Simulation summary

- RhRuCaC2 [I-4m2]: r2SCAN PDOS(EF) of calcium 3d orbitals per eV per atom of Ca 0.19, PDOS(EF) of ruthenium 4d orbitals per eV per atom of Ru 0.46, PDOS(EF) of rhodium 4d orbitals per eV per atom of Rh 0.25, PDOS(EF) of carbon 2p orbitals per eV per atom of C 0.29
- BaSrLa4O8 [Pmc21]: HSE06 theoretical bandgap energy 4.6 eV
- AlCuSrGe2 [I-4m2]: r2SCAN crystallographic density Dx 5.47 g cm⁻³
- ZnHf4Ge [P4/mcc]: r2SCAN reflectivity for light of wavelength 450 nm 46 %, reflectivity for light of wavelength 550 nm 46 %, reflectivity for light of wavelength 633 nm 49 %, reflectivity for light of wavelength 650 nm 50 %
- GaCuRuMg [Pmmm]: r2SCAN wavelength at the reflectance minimum 510 nm, reflectivity at the bottom of the spectral dip 37 %
- BaMgIrGa2 [P4/mmm]: r2SCAN Js 0.046 T, P(EF) -19 %
- SrLaIn6 [Pmm2]: r2SCAN interband imaginary permittivity ε″ at 0.5 eV 82, interband imaginary permittivity ε″ at 0.75 eV 50, interband imaginary permittivity ε″ at 1 eV 47, interband imaginary permittivity ε″ at 1.25 eV 42, interband imaginary permittivity ε″ at 1.5 eV 30, interband imaginary permittivity ε″ at 2 eV 24
- Cu3Si (tricopper silicide) [Fm-3m]: r2SCAN ε1 at 633 nm 7.3, Im(ε) at 633 nm 11
- CuMn2V3P6O24 [P1]: HSE06 largest sphere-integrated Mn moment magnitude 4.34 Bohr magnetons, largest sphere-integrated Cu moment magnitude 0.82 Bohr magnetons, largest sphere-integrated V moment magnitude 0.81 Bohr magnetons
- Gd3LaO4Br4 [Amm2]: r2SCAN+rVV10 principal component of the electric field gradient at the lanthanum site 7.01 ×10²¹ V/m², ηQ(La) 0.19, absolute value of the nuclear quadrupole coupling constant of lanthanum 34.9 MHz, highest zero-field quadrupole resonance frequency of the La nuclei 7.46 MHz
- InMn8Ti3 [Cm]: r2SCAN PDOS(EF) of titanium 3d orbitals per eV per atom of Ti 0.76, PDOS(EF) of manganese 3d orbitals per eV per atom of Mn 0.44, PDOS(EF) of indium 5s orbitals per eV per atom of In 0.019, PDOS(EF) of indium 5p orbitals per eV per atom of In 0.19
- Cu6Pt6Y [Immm]: r2SCAN interband imaginary permittivity ε″ at 3 eV 14, interband imaginary permittivity ε″ at 5 eV 5.5